Simulation summary

CrO3 (chromic anhydride) (Ama2, No. 40), (100) surface, outermost layer a half layer of CrO2, subsurface O, from the bulk band edges
functional: HSE06
E_vac − E_VBM: 9.61 eV

La2YMg6 (P6/mmm, No. 191), (11-20) surface, outermost layer 3 Mg, subsurface La2Y
functional: r2SCAN
work function φ: 3.82 eV

SrAl2GeO6 (C2/c, No. 15), N dopant on an O site (N_O), site 8f at 0.14 0.21 0.7
functional: r2SCAN with HSE06 band edges
zero-phonon line for electron capture in charge state 0: 2.86 eV
dFC (electron capture, initial charge state 0): 1.42 eV
mean phonon energy Eph for capture of an electron by the 0 charge state: 63 meV
classical electron capture barrier for charge state 0: 0.36 eV
PL peak position for radiative electron capture by the 0 charge state: 1.43 eV
emission FWHM at room temperature for electron capture in charge state 0: 0.77 eV

LHO pyrochlore, missing Hf atom (v_Hf)
functional: r2SCAN with HSE06 band edges
(1+/0) thermodynamic transition level above the valence band edge: 1.64 eV
(1+/0) thermodynamic transition level below the conduction band edge: 4.34 eV
(0/1-) thermodynamic transition level above the valence band edge: 1.65 eV
(0/1-) thermodynamic transition level below the conduction band edge: 4.33 eV